Simulation summary

With DFT (PBEsol), we obtain for monoclinic GeSi3O8 [C2, #5] a calculated widest DOS gap near the Fermi level E_F of 4.837 eV and a calculated energy separation between the highest filled and lowest empty states of 4.837 eV.
With DFT (PBE), we obtain for a substitutional Au impurity at the Ni site (Au_Ni) in tetragonal Fe3Co2Ni [P4/mmm, #123] (1 in every 4 substituted) an a-axis length of 2.705 angstrom, a unit-cell edge length c of 9.650 angstrom, a mean dopant-site bond length (CN = 8) of 2.640 angstrom and a change in cell volume per atom of 2.086 %.
With DFT-LDA, we obtain for the (110) facet of Heusler Ni2MnSn [Fm-3m, #225] (t_film = 8.4 Å) a magnetic moment of 1.04 μB per atom.
With r2SCAN+rVV10, we obtain for monoclinic HfSnSe4 [P2/m, #10] a N(E) within ~0.2 eV of E_F of 0.162 states/eV per atom.